With DFT (PBEsol), we obtain for a gallium dopant on a germanium site (Ga_Ge) in tetragonal HfGeO4 (space group I41/a, No. 88) (substituted fraction x = 1/4) a total spin magnetic moment of the cell of 1 μB and a largest local magnetic moment (spin contribution) of 0.096 μB.

Calculations on Si substituting for P (next to 4 Ga) in Ga3AlP4 (space group P-4m2) (1 in 16) with DFT (PBEsol) (remark: doubtful) yield a total spin magnetic moment of the cell of 0.252 μB and a largest local magnetic moment (spin contribution) of 0.037 μB.

With r2SCAN meta-GGA, we obtain for a neutral Cs vacancy in Cs2AgBiF6 (space group Fm-3m) (30-atom cell) (remark: doubtful) a total spin magnetic moment of the cell of 0.260 μB and a largest local magnetic moment (spin contribution) of 0.071 μB.

Calculations on C substituting for N (site 6 of 8) in GeSi5N8 (space group Pm) (1 in 24) with PBE+D3(BJ) yield a total spin magnetic moment of the cell of 1 μB and a largest local magnetic moment (spin contribution) of 0.355 μB.